Calculated properties

SnTl₂O₃ (space group Pnma), Liᵢ⁰, 48 atoms per supercell, pure elements as reference by HSE (remark: doubtful: it includes the strain energy of another functional's geometry) => energy of formation -0.54 eV
B8 aluminum phosphide(11-20), 5.4-Å-thick slab by HSE (remark: doubtful: it includes the strain energy of another functional's geometry) => surface energy 1.11 J/m2